formula & space group & method & bulk modulus [GPa] \\
\hline
BaLaThCu3Sb4 & Cc & r2SCAN+rVV10 & 72 \\
Mn11Ge9N20 & I-4 & r²SCAN & 166 \\
LiAuAl2 & Fm-3m & r²SCAN & 97 \\
Sc2O & Pn-3m & r2SCAN+rVV10 & 99 \\